Within r2SCAN+rVV10, ZrO2 (polar orthorhombic Pca2₁) doped with Mg on 3.12% of the cation sublattice and charge-balanced by vacancies on 1.56% of O sites (ε = +2% (biaxial), (001) film, Zr31MgO63 SQS supercell, uniform P reversal, spacer and polar layers trading places) (remark: not checked against measurements) is found to have an energy of the reversed state relative to the start, with the dopants left in place of 12.4 meV per formula unit and a spontaneous polarization (half the charge switched along c) of 41.8 μC/cm².
Within PBEsol, polar orthorhombic (Pca21) HfO2 with Cd on 3.12% of the cation sites and compensating vacancies on 1.56% of the O sites (stress-free, one quasi-random Hf31CdO63 cell, uniform polarization reversal with the polar and spacer layers swapping roles) (remark: not checked against measurements) is found to have an energy of the reversed state relative to the start, with the dopants left in place of 15.7 meV per formula unit and a spontaneous polarization (half the charge switched along c) of 51.5 μC/cm².